Computed values

formula & space group & system & theory & remark & result \\
\hline
the coincidence interface of Cu(111) with bcc Ta(110) & - & matched at 14:10 surface cells, rotated by 10.2°, Ta strained by 3.1% and -2.7% & PBEsol & the same calculation in r2SCAN missed its lab check; an idealized interface & work of adhesion 3.62 J/m² \\
gas-phase ion-pair formation e⁻ + La(iPrCp) → La⁺ + iPrCp⁻ + e⁻ & - & - & ωB97M-V//ωB97X-D3(BJ) & not checked against measurements; a ground state's spin is unsure; spin-contaminated; an atom's spin-orbit lowering may be too small & thermochemical threshold at 0 K 7.81 eV \\
amorphous In-Zn oxide (In:Zn = 1:2) & - & O atom (bonded to 3 In; 3.92 Å from the defect) at interstitial H (charge -1; as a hydroxyl; nearest metals Zn at 2.5 Å, Zn at 2.5 Å, Zn at 2.7 Å, In at 2.9 Å and Zn at 3.1 Å) & LAK on r2SCAN geometries & such values missed their lab check; a learned potential made the glass; it may ionize in a larger cell; metals trap two of the electrons, and in HSE06 such forms are almost never as stable as charge +1; includes a lasting rearrangement of the glass & nuclear quadrupole coupling constant C_Q of ¹⁷O 4.87 MHz \\
rock salt GaN with Er on 50% of the cation sites & - & stress-free, one quasi-random Ga24Er24N48 cell & HSE06 on r2SCAN+rVV10 geometries & this method missed its lab check; 4f levels left out & calculated band-gap energy (counting any defect levels) 2.40 eV \\
4H-SiC & - & substitutional arsenic impurity at the silicon site next to a silicon vacancy defect (AsSi–VSi), 4H polytype, charge -1, spin 1, on the quasi-cubic site of Si and the quasi-cubic site of Si, about C1 symmetry, nucleus: As with 4 C at 1.82 to 1.95 Å, part of the defect, 4.88 Å from the atom with the most spin & HSE06 & the isotropic part lacks core polarization; in a test radical the isotropic part was over 25% off the all-electron value & ⁷⁵As hyperfine principal component A$_1$ (ordered by increasing magnitude) -0.47 MHz; principal HFCC A(⁷⁵As), intermediate in magnitude -1.26 MHz; principal HFCC A(⁷⁵As), greatest in magnitude -1.45 MHz \\
gaseous IrMe(CO) & - & name: carbonyl(methyl)iridium & B2GP-PLYP-D3(BJ)//ωB97X-D3(BJ) & not checked against measurements; includes a large, rough spin-orbit shift & adiabatic electron affinity 2.14 eV \\
formation of C* and OH* from CH* and O* on the Ir(211) facet & - & - & harmonic transition-state theory on r2SCAN+rVV10//rev-vdW-DF2 & the same calculation in rev-vdW-DF2 missed its lab check on barriers & log10 of the forward rate coefficient in s⁻¹ per surface site at 200 °C, for unit coverages of the reactants -0.1; log10 of the forward rate coefficient in s⁻¹ per surface site at 300 °C, for unit coverages of the reactants 2.2; log10 of the forward rate coefficient in s⁻¹ per surface site at 400 °C, for unit coverages of the reactants 3.8; common logarithm of the rate constant of the back reaction in s⁻¹ per site, at 300 °C and unit coverages 4.3 \\
gas-phase dissociative electron attachment e⁻ + BH2(NHMe) → BH(NHMe)⁻ + H & - & - & B2GP-PLYP-D3(BJ)//ωB97X-D3(BJ) & not checked against measurements & thermochemical threshold at 0 K 4.60 eV \\
4H-SiC(0001) with an overlayer of Al$_2$O$_3$ & - & C atom (bonded to 4 Si at 1.89 to 1.91 Å; 5.9 Å into the 4H-SiC from the interface at the C face (000-1) of 4H-SiC) in a stack & HSE06 ΔSCF & atoms' shifts narrowly missed their lab check; one small model of the interface & ΔE$_B$(C 1s) referenced to the average line position inside the 4H-SiC layer 0.03 eV \\
Ru(tmm)(CO) adsorbed on Ru(10-15) & - & tmm: trimethylenemethane & optB88-vdW//rev-vdW-DF2 & the same calculation in rev-vdW-DF2 missed its lab check & energy of formation from Ru(s), CH$_4$(g), H$_2$O(g) and H$_2$(g) 2.88 eV \\
pseudomorphic Ru on Ag(110) & - & - & r2SCAN+rVV10 & this method missed its lab check on wetting & differential formation energy per atom of monolayer 1, unstrained bulk metal reference (wetting if negative) 2.43 eV; surface energy change Δγ at 1 ML, with the film metal referenced to its bulk 3.31 J/m²; mean adatom binding energy in the first ML, gas-phase atom reference (positive = bound) 4.24 eV; overlayer-to-subsurface energy difference per atom, E$_{sub}$ − E$_{surf}$, for the first ML capped by one substrate layer -0.57 eV \\
pristine NiAl (110) facet & - & surface Al atom (bonded to 6 Ni and 4 Al, and to O of the adsorbate; 0.1 Å above the adsorbate-free surface's top heavy atom; one of 4 alike) beside reacted O2 (split into 2 × O (on Al and Ni)), at a coverage of 1.08/nm² & PBEsol ΔSCF on r2SCAN+rVV10 geometries & its lab check passed, but had no case like this; other products may be lower & Al 2p3/2 BE shift from the substrate signal 0.28 eV \\
PSG with a cation fraction P/(P + Si) of 1/9 (model Si$_{32}$P$_4$O$_{74}$) & - & reaction Si-O + NH3 → Si-NH2 + H-O of one molecule with one Si-O bond, reactant geometry with the molecule by one typical bond, r(Si–O) = 1.6 Å, θ(Si–O–Si) = 161°, CN(attacked Si) = 4 O, CN(leaving O) = 2 Si & r2SCAN+rVV10 & the glass is a bond-switching model & distance between the attacked Si and the leaving O 1.61 Å; distance between the attacked Si and the N of the molecule 4.01 Å; separation between the incoming molecule's N and the transferred H 1.02 Å; O(leaving)–H(transferred) distance 4.53 Å \\
CH3CH adsorbed on Si-terminated C49-TiSi2(021) (axes a < c < b) & - & - & r2SCAN+rVV10//rev-vdW-DF2 & the same calculation in rev-vdW-DF2 missed its lab check & E$_f$ (vs. CH$_4$(g), H$_2$(g)) 1.41 eV \\
amorphous HfO$_2$ surface at a coverage of 6.7 OH per nm² & - & O atom (in CH3O3S; bonded to S, and to Hf of the surface; one of 2 alike) of reacted MeSO3H (split into CH3O3S (on Hf) and H (on O)), at a coverage of 0.84/nm² & r2SCAN ΔSCF on r2SCAN+rVV10 geometries & not checked against measurements; one small patch, and a learned potential made the glass; other products may be lower & O 1s CLS w.r.t. the S-bound O site of gas-phase MsOH -2.21 eV; initial-state part of the O 1s shift (relative to O bonded to S in gaseous MeSO3H) -0.47 eV; final-state (screening) part of the O 1s shift (relative to O bonded to S in gaseous MeSO3H) -1.74 eV \\
the gas-phase protolysis WF6 + (CH3)3CNH2 → W((CH3)3CNH)F5 + HF & - & - & ωB97X-D3(BJ) & - & length of the first reactant's tungsten–fluorine bond undergoing reaction 1.84 Å; BO_Mayer(W–F) of the reacting bond in reactant 1 1.09; W Hirshfeld charge (first reactant) 0.99 e; d(H–N) of the reacting bond in the second reactant 1.02 Å; H-N Mayer BO (reacting bond, reactant 2) 0.99 \\
LaCl$_3$ (10$\bar{1}$0) & - & reaction La(acac)2* + Cl* → La vacancy + LaCl(acac)2(g) at a top La atom (originally bonded to 8 Cl), A = 1.96 nm² per surface cell & HSE06-D3(BJ)//r2SCAN+rVV10 & not checked against measurements & energy to desorb the etch product 4.72 eV \\
Al$_6$Re & Cmcm & antisite aluminum on the rhenium sublattice (AlRe) & r2SCAN + defect scattering theory & not checked against measurements; only the initial slope, as a whole at.% may add far less; may not be converged with the cell's size & direction-averaged residual resistivity per atomic percent in the dilute limit 148 μΩ cm per at.%; dρ_0,a/dc (c → 0) 247 μΩ cm per at.%; Δρ$_0$,b/c in the dilute limit 90.1 μΩ cm per at.%; dilute-limit defect resistivity per at.% for current along c 107 μΩ cm per at.% \\
β-Si$_3$N$_4$(0001) termination carrying 6.0 NH$_2$ + 6.0 NH per nm² & - & surface N atom (bonded to 2 H, and to F of the adsorbate; donating an H bond to F, donating an H bond to N; 1.6 Å above the adsorbate-free surface's top heavy atom) beside reacted F2 (split into FH2N (with NH2 from the slab, with no bond to the surface) and F (on Si)), at a coverage of 0.67/nm² & r2SCAN on r2SCAN+rVV10 geometries & other products may be lower & ground-state partial charge on N from Bader analysis -0.49 e \\
BaGe & Cmcm & r2SCAN structure, axes c < a < b & LAK & - & ballistic conductance per unit area across the (111) plane 0.0931 ×10¹⁵ S/m² \\
polar orthorhombic HfO$_2$ (space group 29) with cation-site Er at 6.25% and compensating O vacancies on 1.56% of the O sublattice & - & (001)-oriented film, ε = +2% (biaxial), one Hf$_{30}$Er$_2$O$_{63}$ special quasirandom structure, monodomain, x1 along the long cell axis, x3 along P referenced to fluorite & r2SCAN+rVV10 & not checked against measurements & elastic modulus C44 86 GPa; elastic modulus C55 68 GPa; elastic modulus C66 104 GPa \\
adlayer of MeCp on Si-terminated ZrSi2(021) (axes c < a < b) & - & lateral cell area: 1.53 nm² & rev-vdW-DF2 & - & work function at an adsorbate density of 4.6 nm⁻² 3.84 eV; average net Bader charge on each adsorbate at 4.6 nm^-2 -0.62 e \\
amorphous Ga-Zn oxide (Ga:Zn = 1:1) & - & O atom (bonded to 1 Ga and 3 Zn; 3.93 Å from the defect) at interstitial H (charge -1; as a hydroxyl; nearest metals Ga at 2.2 Å, Ga at 2.4 Å, Zn at 2.4 Å, Zn at 2.6 Å and Zn at 2.7 Å) & HSE06 on r2SCAN geometries & such values missed their lab check; a learned potential made the glass; metals trap two of the electrons, and in HSE06 such forms are almost never as stable as charge +1; includes a lasting rearrangement of the glass & nuclear quadrupole coupling constant C_Q of ¹⁷O -2.04 MHz \\
hydroxylated m-ZrO$_2$($\bar{1}$11) surface (4.5 bridging OH/nm²) & - & reaction MoOF4 → MoOF3* + F*, slab cell with a surface area of 1.33 nm² & rev-vdW-DF2//r2SCAN+rVV10 & r2SCAN+rVV10 missed its lab check on barriers & E$_{TS}$ relative to the separated reactants -1.29 eV \\